First-principles data

Within ωB97M-V//PBE0-D3(BJ), the gas-phase reaction GeMe3 → GeMe2 + Me (remark: a structure keeps a stray imaginary mode) is found to have a bond dissociation enthalpy at 298 K of 201.5 kJ/mol, a reaction Gibbs energy, Δ_rG, at T = 298 K and p = 1 bar of 156 kJ/mol, a reaction Gibbs energy, Δ_rG, at T = 500 K and p = 1 bar of 126 kJ/mol and a reaction Gibbs energy, Δ_rG, at T = 700 K and p = 1 bar of 96 kJ/mol.
Ga on Si's site next to Ga on Si's site in diamond cubic Si in Fd-3m (in its lowest form at each charge) was studied in r²SCAN (remark: the pair may not be bound), where its P_min (q = -2, E_F at VBM), lowest principal value of the elastic dipole tensor P_ij (P > 0 for expansion) equals 3.1 eV, its elastic dipole P_mid (intermediate eigenvalue, positive for outward expansion of the crystal), charge -2, E_F = VBM equals 3.4 eV and its most positive principal value of the elastic dipole tensor for charge state -2, Fermi level pinned at the VBM (positive for an expansive defect) equals 3.4 eV.
the gas-phase silylation reaction CrO₂Cl₂ + Si₂H₆ → CrO₂(SiH₃)Cl + SiH₃Cl was studied in PBE0-D3(BJ)//ωB97X-D3(BJ) (remark: not checked against measurements), where its ΔH‡(298 K) relative to separated reactants on the singlet surface equals 133.0 kJ/mol.
N(CH₃)₂(a) + HCOOH(a) → HN(CH₃)₂(a) + HCOO(a) on a W(110) surface was studied in optB88-vdW//rev-vdW-DF2 (remark: not checked against measurements), where its energy of reaction with all species adsorbed separately equals -0.39 eV.
The reaction O-H* + Ru(EtCp)2 → O-Ru(EtCp)* + EtCpH (Ru(EtCp)2 = bis(ethylcyclopentadienyl)ruthenium) at a full inhibitor layer of tris(dimethylamino)(methyl)silane (bound by SiMe(NMe2)3 + H* → SiC5H15N2* + C2H7N; 1.4 per nm²), less one molecule per cell, on amorphous SiO₂ with 4.1×10¹⁴ OH/cm² (1.45 nm² slab cell, gas phase at 10 Pa) was studied in transition-state theory on r²SCAN+rVV10 (remark: not checked against measurements; one patch of a glass that a learned potential made; the slab has a lower form; with estimated vibrations), where its common logarithm of k_des in s⁻¹ for the volatile product at 250 °C equals -2.7 and its log10 of the one-way (forward) rate per site in s⁻¹ at 250 °C, with no reverse reaction equals -10.2.
An ordered monolayer of the alkyne C10H18 (R-C≡CH → RCC* + ½ H2, R = octyl) on bare Cu(111) surface (areal density 4.55 nm⁻², 1-molecule supercell) was studied in optB88-vdW on rev-vdW-DF2 geometries (remark: this kind of calculation missed its lab check; such changes were mostly too negative; noisy by about 0.05 eV), where its change in work function after coating (Δφ) equals -1.98 eV.
Within rev-vdW-DF2, N₂H₄ adsorbed on Ir(111) with an F precoverage of 13.6 nm⁻² (in-plane cell area 1.03 nm²) is found to have a Bader charge on the adsorbate (net) of 0.62 e, a ΔΦ (after minus before adsorption) of -1.24 eV and a largest harmonic frequency of the adsorbed species of 3283 cm-1.
Within PBEsol, Gd,Nb-codoped polar orthorhombic Hf₀.₅Zr₀.₅O₂ (Pca2₁) with 12.5% Gd and 12.5% Nb on the cation sites (zero stress, single Hf₁₂Zr₁₂Gd₄Nb₄O₆₄ SQS, single domain, axis 1 ∥ long axis, axis 3 ∥ P (fluorite reference)) (remark: not checked against measurements; uncertain, as one strain is very soft) is found to have a piezoelectric strain coefficient d33 of -3.2 pm/V, a piezoelectric strain coefficient d31 of -4.7 pm/V, a piezoelectric strain coefficient d32 of -2.6 pm/V, a piezoelectric strain coefficient d15 of -4.2 pm/V and a piezoelectric strain coefficient d24 of 11.0 pm/V.
Within rev-vdW-DF2, the surface reaction CHNH₂_ads → CHNH_ads + H_ads on RhAl(110), Al/Rh termination is found to have a stretched N-H bond length in the TS geometry (bond breaking) of 1.55 angstrom, an imaginary frequency of the transition state (magnitude, rigid slab) of 811 cm-1, a net Bader charge of the adsorbate at the transition state of -0.25 e and a ZPVE correction to the forward barrier height of -0.25 eV.
Within HISS, near-interface H interstitial in the o-Hf₀.₅Zr₀.₅O₂(100)/a-SiO₂ stack (1.4 Å deep in the amorphous SiO₂ measured from interface #2, number of bonds: 1 to O for charge +1 e, 1 to Hf and 1 to Zr for charge -1 e) (remark: one site in one model; its depth differs with its charge; the same calculation in HSE06 missed its lab check) is found to have a defect charge transition energy (+1/-1) above the valence band edge of orthorhombic Hf₀.₅Zr₀.₅O₂ of 5.38 eV.
the gas-phase dissociative ionization e⁻ + MgI(NH2) → MgI + NH2⁺ + 2 e⁻ was studied in CCSD(T)//ωB97X-D3(BJ) (remark: not checked against measurements), where its thermodynamic threshold (T = 0 K) equals 14.69 eV.
Within HISS, interstitial H in HfO2 in Pca21 (net spin 0 μB at charge +1 and 1 μB at charge 0) (remark: one charge is never the lowest (negative U); from an extrapolated curve; such values missed their lab check) is found to have a lattice relaxation energy in charge state 0, starting from the relaxed structure of charge state +1 of 1.43 eV and a mean number of phonons emitted (Huang–Rhys factor) on relaxing in charge state 0 from the charge +1 geometry of 32.
An O atom (neighbours Ga at 1.85 Å (which has 3 O), In at 2.05 Å (5 O), In at 2.15 Å (5 O); 2.79 Å from the defect) at an O vacancy (charge +1; the missing O was bonded to 1 Ga and 3 Zn; nearest metals Ga at 1.8 Å, Zn at 2.5 Å, Zn at 2.5 Å, Zn at 2.7 Å and Zn at 3.7 Å) in reduced-density amorphous InGaZnO₄ (ρ = 5.24 g cm⁻³) was studied in LAK on r²SCAN geometries (remark: a learned potential made the glass; this form is never the stable one in HSE06), where its atomic s spin population ρ_s in the PAW sphere equals 0.008 electrons and its p component of the local spin magnetization in the PAW sphere equals 0.071 electrons.
Within PBEsol, CaHg2 in P6/mmm (r2SCAN structure) is found to have a product of bulk resistivity and electron mean free path for current along a, with constant mean free path of 16.4 ×10⁻¹⁶ Ω m², a c-axis ρ₀λ figure of merit in the constant-mean-free-path approximation of 13.4 ×10⁻¹⁶ Ω m² and a resistivity × mean free path (constant MFP, based on direction-averaged conductivity) of 15.3 ×10⁻¹⁶ Ω m².
An ordered monolayer of the thiol C2H6S (R-SH → RS* + ½ H2, R = ethyl) on clean TiN(100) surface (areal density 4.48 nm⁻², 2-molecule supercell) was studied in rev-vdW-DF2 (remark: this kind of calculation missed its lab check; such changes were mostly too negative), where its change in work function after coating (Δφ) equals 0.90 eV.
the gas-phase protolysis NiCp2 + HCl → NiCpCl + CpH was studied in PW6B95-D3(BJ)//ωB97X-D3(BJ) (remark: the same calculation in ωB97M-V missed its lab check on transition metals' reaction enthalpies), where its ΔH_r(T = 298 K) equals 11.9 kJ/mol.
a C dangling bond (backed by three Si) near the interface of Al2O3 on 4H-SiC(0001) (0.9 Å into the 4H-SiC from interface 2, the C face, (000-1), of 4H-SiC against Al2O3, total charge 0, reaction: C• + H2 → C-H + H) was studied in HSE06 + transition-state theory with a kT/h prefactor (remark: one path at one site in one model; the released atom ends up bonded, not free; the products have a lower arrangement; this method missed its lab check), where its log10(k_rev/s⁻¹) with zero-point energy correction at 125 °C equals 9.5 and its log10(k_rev/s⁻¹) with zero-point energy correction at 400 °C equals 11.1.
Within HSE06 ΔSCF on r²SCAN+rVV10 geometries, a surface Al atom (bonded to 3 O and F, and to Cl of the adsorbate; 3.0 Å below the adsorbate-free surface's top heavy atom) beside reacted HfCl4 (split into Cl3Hf (on F and O) and Cl (on Al)) on amorphous Al2O3 with 7.2 F per nm² (coverage 0.90 per nm²) (remark: its lab check passed, but had no case like this; one small patch, and a learned potential made the glass; the surface is metastable, as it has a lower form; other products may be lower) is found to have an Al 2p3/2 core-level shift with respect to the substrate line of -0.16 eV.
Within r²SCAN ΔSCF on r²SCAN+rVV10 geometries, a C atom (in C2H5O2; bonded to H, 2 O and C) of reacted acetic acid (turned into C2H5O2 (with H from the slab, on Si)) on Si₀.₅Ge₀.₅(100)-2×1 with 1 ML of H (one on every dimer atom) (surface coverage 0.82 nm⁻²) (remark: not checked against measurements; one random arrangement of the alloy; other products may be lower) is found to have a C 1s BE shift (reference: C attached to C and 2 O in AcOH vapor) of -2.68 eV, a C 1s BE shift due to initial-state effects (ref. C bound to 2 O and C in AcOH vapour) of -0.31 eV and a ΔBE_final-state(C 1s) vs. C bonded to 2 O and C in AcOH(g) of -2.37 eV.
gaseous SbH2(OEt) (name: ethoxodihydridoantimony) was studied in ωB97M-V//ωB97X-D3(BJ), where its Sb 5p AO contribution to the ionized MO (vertical ionization) equals 59 %, its Sb 5s AO contribution to the ionized MO (vertical ionization) equals 17 %, its H 1s AO contribution to the ionized MO (vertical ionization) equals 15 % and its rms radius of the hole orbital for vertical ionization equals 1.8 angstrom.
Within HSE06, an O vacancy in a stack of monoclinic HfO₂(010) sandwiched between W(110) electrodes (distance to the outermost electrode plane 8.8 Å, interface 2, in HfO₂ (monoclinic), coordination 3 Hf, sheet density 9.4×10¹³ cm⁻²) (remark: one site in one model; another charge is nearly as low) is found to have a defect charge q for the Fermi level at that of the electrode of 1 e, a defect-induced gain in Bader electrons of the electrode of 0.27 and a closest Hf-Hf approach across the vacancy of 3.42 angstrom.
Within r²SCAN+rVV10//rev-vdW-DF2, the MoO(C₂H₄)Cl₂/Mo(110) adsorption system (remark: the same calculation in rev-vdW-DF2 missed its lab check) is found to have a reaction energy of formation from solid molybdenum and the gases CH₄, HCl, H₂O and H₂ of -3.62 eV.
Within RPBE ΔSCF on r²SCAN+rVV10 geometries, a surface Ti atom (bonded to 8 Si, and to Cl of the adsorbate; 0.1 Å above the adsorbate-free surface's top heavy atom) beside intact adsorbed MoO2Cl2 on bare C54-TiSi2(001) (coverage 0.64 per nm²) (remark: its lab check passed, but had no case like this; the thin slab distorts; the surface is metastable, as it has a lower form; partly dissociated, with a bond stretched by over 18%; its calibration, in a metal, may not carry over; at best metastable, as a reacted form is lower) is found to have an E_B(Ti 2p3/2) (E_F = 0, calibrated to one experimental line) of 454.07 eV.
Within HSE06, substitutional N at the O site in a-InGaZnO with In:Ga:Zn = 1:4:1 (on a threefold O site with Ga (1.83, 1.87 Å) and In (2.25 Å) neighbors in the defect-free host, Fermi energy at the conduction band edge, with respect to ½N₂ and ½O₂) (remark: a learned potential made the glass; not checked against measurements, and a related check on crystals missed; one site in one model) is found to have an E_f (q = +1) of 6.21 eV and an E_f (q = -1) of 3.76 eV.